{"compound": "TiW2MoS8", "space_group": "P3m1, no. 156", "system": "+3% uniaxial strain along [11-20]", "method": "revTPSS", "density of states within about 0.4 eV of the Fermi level [states/eV per atom]": 0.133}
{"compound": "Zn2Cd3Sn3O8", "space_group": "P4mm", "method": "r2SCAN+rVV10", "density of states within about 0.4 eV of the Fermi level [states/eV per atom]": 0.156}